reaction MoCl4(g) + 2 SiH3Cl(g) → MoSi2(s) + 6 HCl(g) by ωB97M-V with measured sublimation enthalpies and rev-vdW-DF2's formation energy of the solid (remark: this method missed its lab check) => 298 K reaction enthalpy -0.78 eV
a-InGaO (In:Ga = 1:5), O atom (bonded to 1 In and 2 Ga at 1.84 to 2.14 Å) (the higher in coupling of 2 such), pristine, quenched model 3 by LAK on r²SCAN geometries (remark: such values missed their lab check; a learned potential made the glass) => ¹⁷O NMR quadrupolar coupling parameter C_Q 5.49 MHz
carbon [Fd-3m], substitutional beryllium impurity, charge 0, spin 1, about Cs symmetry, nucleus: Be with 4 C at 1.61 to 1.74 Å, part of the defect, 1.74 Å from the atom with the most spin by hybrid DFT (HSE06) => ⁹Be hyperfine tensor principal value of least absolute size 1.39 MHz, ⁹Be hyperfine eigenvalue with the intermediate magnitude 1.48 MHz, largest in absolute value of the three ⁹Be principal hyperfine couplings 7.22 MHz
surface reaction BH3* → BH2* + H* over Ru(10-15) at a Me-amd coverage of 2.4 per nm², 1.69 nm² cell, Me-amd: N,N'-dimethylacetamidinate by RPBE//rev-vdW-DF2 (remark: not checked against measurements) => reaction energy with each species adsorbed separately -0.01 eV